DFT results

When SrCaPd2Ga in C2 (1 + 1 superlattice) is calculated with DFT (r2SCAN), the mean distance from Sr to its 15 nearest neighbours is 3.460 Å and the mean distance from Ca to its 15 nearest neighbours is 3.418 Å.